Simulation summary

According to WC, the Tl$_2$HgSiSe$_4$ (001) surface (I$\bar{4}$2m, No. 121) (slab thickness = 13.4 Å) (remark: doubtful: it includes the strain energy of another functional's geometry) has a surface energy γ of 0.65 J/m^2.
According to HSE12s, the (010) surface of NbPdSi (Pnma) (7.5 Å film) (remark: doubtful: it includes the strain energy of another functional's geometry) has a surface energy γ of 2.51 J/m^2.
At the HSE06 hybrid DFT level, the Ta$_2$TiO$_6$ (001) surface (P4$_2$/mnm, No. 136) (slab thickness = 17.8 Å) (remark: doubtful: it includes the strain energy of another functional's geometry) shows a surface energy γ of 1.39 J/m^2.
At the HSEsol level, the (010) surface of IrB (Pnma) (3.8 Å film) (remark: doubtful: it includes the strain energy of another functional's geometry) shows a surface energy γ of 2.66 J/m^2.
At the PET-MAD-S 1.6 (machine-learned potential) level, the Sc$_8$Ta (001) surface (I4/mmm, No. 139) (slab thickness = 4.5 Å) shows a surface energy γ of 1.09 J/m^2.
At the r2SCAN+rVV10 level, the PdCd (110) surface (P4/mmm, No. 123) (slab thickness = 10.6 Å) (remark: doubtful: it includes the strain energy of another functional's geometry) shows a surface energy γ of 1.41 J/m^2.
According to HISS, the (010) surface of WSi2C3 (Imm2) (9.6 Å film) (remark: doubtful: it includes the strain energy of another functional's geometry) has a surface energy γ of 1.32 J/m^2.
At the vdW-DF level, the (110) facet of PbO$_2$ (lead(IV) oxide) (I4/m, No. 87) (slab thickness = 15.9 Å) (remark: doubtful: it includes the strain energy of another functional's geometry) shows a surface energy γ of 0.34 J/m^2.
According to PET-OMAD-S (machine-learned potential), the (110) surface of Y2AuAg3 (P4mm) (5.2 Å film) has a surface energy γ of 0.95 J/m^2.
According to HSE06 hybrid DFT, the (010) surface of Ni5As2 (Ibam) (11.2 Å film) (remark: doubtful: it includes the strain energy of another functional's geometry) has a surface energy γ of 1.60 J/m^2.
According to r2SCAN+SOC, the VAu (010) surface (P2$_1$/m, No. 11) (slab thickness = 6.9 Å) has a surface energy γ of 1.56 J/m^2.
At the MACE-MPA-0 (machine-learned potential) level, the YScIr (001) surface (Pnma, No. 62) (slab thickness = 4.3 Å) shows a surface energy γ of 0.78 J/m^2.
At the AM05 level, the Au$_2$Al (010) surface (Cmc2$_1$, No. 36) (slab thickness = 8.8 Å) (remark: doubtful: it includes the strain energy of another functional's geometry) shows a surface energy γ of 1.44 J/m^2.
At the r2SCAN meta-GGA level, the (010) surface of Mn6Rh5Pd (Cmmm) (12.7 Å film) shows a surface energy γ of 2.02 J/m^2.
At the HSEsol level, the BaMg$_2$Si$_2$ (100) surface (I4/mmm, No. 139) (slab thickness = 9.2 Å) (remark: doubtful: it includes the strain energy of another functional's geometry) shows a surface energy γ of 0.98 J/m^2.
According to HSE06 hybrid DFT, the (11$\bar{2}$0) facet of CaRuO$_3$ (calcium ruthenium trioxide) (R$\bar{3}$c, No. 167) (slab thickness = 8.2 Å) (remark: doubtful: it includes the strain energy of another functional's geometry) has a surface energy γ of 1.05 J/m^2.
At the MACE-MPA-0 (machine-learned potential) level, the HfFePtAl (110) surface (F$\bar{4}$3m, No. 216) (slab thickness = 6.6 Å) shows a surface energy γ of 1.63 J/m^2.
At the PET-OMAD-S (machine-learned potential) level, the ordered Mg$_{0.5}$Cd$_{0.5}$S$_{0.5}$Se$_{0.5}$ (110) surface (P4/mmm, No. 123) (slab thickness = 13.6 Å) shows a surface energy γ of 0.27 J/m^2.
According to HSE12s, the TaAu$_5$ (10$\bar{1}$0) surface (P$\bar{6}$2m, No. 189) (slab thickness = 12.8 Å) (remark: doubtful: it includes the strain energy of another functional's geometry) has a surface energy γ of 1.40 J/m^2.
In the lab, Al2O3 (phase not stated) shows a mean surface energy of 0.905 J/m² (polycrystal). According to SevenNet-0 (machine-learned potential), the (010) facet of Al$_2$O$_3$ (aluminium oxide) (P2$_1$/c, No. 14) (slab thickness = 6.0 Å) has a surface energy γ of 0.94 J/m^2.
At the r2SCAN meta-GGA level, the ScIrGa$_2$ (001) surface (P2$_1$/m, No. 11) (slab thickness = 9.6 Å) shows a surface energy γ of 1.24 J/m^2.
According to HSE06 hybrid DFT, the Nb$_4$V$_2$Mo$_3$ (11$\bar{2}$0) surface (P$\bar{3}$m1, No. 164) (slab thickness = 9.0 Å) (remark: doubtful: it includes the strain energy of another functional's geometry) has a surface energy γ of 2.65 J/m^2.
At the DFT (PBEsol) level, the PbTe$_2$ (100) surface (I4/mcm, No. 140) (slab thickness = 6.9 Å) shows a surface energy γ of 0.31 J/m^2.
At the r2SCAN meta-GGA level, the ordered Cs$_{0.5}$Rb$_{0.5}$HCl$_2$ (100) surface (I422, No. 97) (slab thickness = 10.7 Å) shows a surface energy γ of 0.12 J/m^2.